Computed values

According to DFT-r2SCAN, Ca5Al2 (space group Ibam) has an electrons per atom (filled shells, Al 3p) of 3.8 and a band centre from the Fermi level (filled shells, Al 3p) of -0.94 eV.
At the DFT-r2SCAN level, Y3Pd5Ga6 (space group Pmmn) shows an electrons per atom (filled shells, Y 4d) of 2.0, a band centre from the Fermi level (filled shells, Y 4d) of -2.67 eV, an electrons per atom (filled shells, Pd 4d) of 9.2, a band centre from the Fermi level (filled shells, Pd 4d) of -3.57 eV, an electrons per atom (filled shells, Ga 4s) of 1.1 and a band centre from the Fermi level (filled shells, Ga 4s) of -6.80 eV.
According to r2SCAN+U, TlCeCu2Cl8 (space group Cmmm) has an electrons per atom (filled shells, Cu 3d) of 9.5, a band centre from the valence band top (filled shells, Cu 3d) of -1.42 eV, an electrons per atom (filled shells, Cl 3p) of 5.4 and a band centre from the valence band top (filled shells, Cl 3p) of -2.45 eV.
According to DFT-r2SCAN, Fr2LiRh3F12 (space group R-3m) has an electrons per atom (filled shells, Rh 4d) of 7.1, a band centre from the valence band top (filled shells, Rh 4d) of -2.06 eV, an electrons per atom (filled shells, F 2p) of 5.6 and a band centre from the valence band top (filled shells, F 2p) of -4.35 eV.
At the DFT-r2SCAN level, Ba3In4Al2 (space group C2/m) shows an electrons per atom (filled shells, Al 3p) of 2.5 and a band centre from the Fermi level (filled shells, Al 3p) of -1.82 eV.
At the r2SCAN+rVV10 level, C10H12FNO3 (space group No. 4) shows an electrons per atom (filled shells, C 2p) of 2.7, a band centre from the valence band top (filled shells, C 2p) of -4.51 eV, an electrons per atom (filled shells, H 1s) of 0.6, a band centre from the valence band top (filled shells, H 1s) of -5.59 eV, an electrons per atom (filled shells, O 2p) of 4.7 and a band centre from the valence band top (filled shells, O 2p) of -2.99 eV.
According to r2SCAN+rVV10, C8H8I2NO2Rh (space group No. 2) has an electrons per atom (filled shells, C 2p) of 2.6, a band centre from the valence band top (filled shells, C 2p) of -5.74 eV, an electrons per atom (filled shells, O 2p) of 4.4, a band centre from the valence band top (filled shells, O 2p) of -6.42 eV, an electrons per atom (filled shells, I 5p) of 5.5 and a band centre from the valence band top (filled shells, I 5p) of -1.04 eV.
At the DFT-r2SCAN level, Sn2AlNi7As2 (space group No. 139) shows an electrons per atom (filled shells, Sn 5p) of 2.6, a band centre from the Fermi level (filled shells, Sn 5p) of -3.33 eV, an electrons per atom (filled shells, As 4s) of 1.7, a band centre from the Fermi level (filled shells, As 4s) of -11.35 eV, an electrons per atom (filled shells, As 4p) of 3.6 and a band centre from the Fermi level (filled shells, As 4p) of -3.69 eV.
At the DFT-r2SCAN level, MnCu2S3 (space group No. 43) shows an electrons per atom (filled shells, Cu 3d) of 9.5, a band centre from the Fermi level (filled shells, Cu 3d) of -2.45 eV, an electrons per atom (filled shells, Mn 3d) of 5.3, a band centre from the Fermi level (filled shells, Mn 3d) of -2.96 eV, an electrons per atom (filled shells, S 3p) of 4.9 and a band centre from the Fermi level (filled shells, S 3p) of -3.60 eV.
According to r2SCAN+U, RhNiO2 (space group No. 47) has an electrons per atom (filled shells, Ni 3d) of 8.5, a band centre from the Fermi level (filled shells, Ni 3d) of -2.15 eV, an electrons per atom (filled shells, Rh 4d) of 7.6, a band centre from the Fermi level (filled shells, Rh 4d) of -2.01 eV, an electrons per atom (filled shells, O 2p) of 4.9 and a band centre from the Fermi level (filled shells, O 2p) of -5.36 eV.
According to DFT-r2SCAN, GaYCaGe (space group No. 38) has an electrons per atom (filled shells, Y 4d) of 2.0, a band centre from the Fermi level (filled shells, Y 4d) of -1.98 eV, an electrons per atom (filled shells, Ga 4s) of 1.3, a band centre from the Fermi level (filled shells, Ga 4s) of -6.14 eV, an electrons per atom (filled shells, Ga 4p) of 2.6 and a band centre from the Fermi level (filled shells, Ga 4p) of -2.05 eV.
According to DFT-r2SCAN, RbKCuF6 (space group P312) has an electrons per atom (filled shells, Rb 4p) of 6.0, a band centre from the valence band top (filled shells, Rb 4p) of -7.45 eV, an electrons per atom (filled shells, K 3p) of 6.0, a band centre from the valence band top (filled shells, K 3p) of -9.88 eV, an electrons per atom (filled shells, Cu 3d) of 8.5 and a band centre from the valence band top (filled shells, Cu 3d) of -4.26 eV.
According to r2SCAN+U+rVV10, Co3CrO8 (space group C2/m) has an electrons per atom (filled shells, Co 3d) of 6.9, a band centre from the valence band top (filled shells, Co 3d) of -3.81 eV, an electrons per atom (filled shells, Cr 3d) of 3.9, a band centre from the valence band top (filled shells, Cr 3d) of -3.20 eV, an electrons per atom (filled shells, O 2p) of 4.8 and a band centre from the valence band top (filled shells, O 2p) of -3.22 eV.
At the DFT-r2SCAN level, CuNiSb4 (space group No. 14) shows an electrons per atom (filled shells, Sb 5p) of 3.3 and a band centre from the Fermi level (filled shells, Sb 5p) of -3.25 eV.
At the DFT-r2SCAN level, celsian-type Al2BaGe2O8 shows an electrons per atom (filled shells, Ba 5p) of 5.9, a band centre from the valence band top (filled shells, Ba 5p) of -9.94 eV, an electrons per atom (filled shells, Al 3p) of 0.7, a band centre from the valence band top (filled shells, Al 3p) of -2.76 eV, an electrons per atom (filled shells, Ge 4s) of 0.5 and a band centre from the valence band top (filled shells, Ge 4s) of -6.78 eV.
According to r2SCAN+rVV10, TlBa2SbS5 (space group Cmc21) has an electrons per atom (filled shells, Tl 6s) of 1.2, a band centre from the valence band top (filled shells, Tl 6s) of -6.91 eV, an electrons per atom (filled shells, Tl 6p) of 1.5, an electrons per atom (filled shells, Ba 5p) of 6.0, a band centre from the valence band top (filled shells, Ba 5p) of -12.42 eV and an electrons per atom (filled shells, Sb 5s) of 1.9.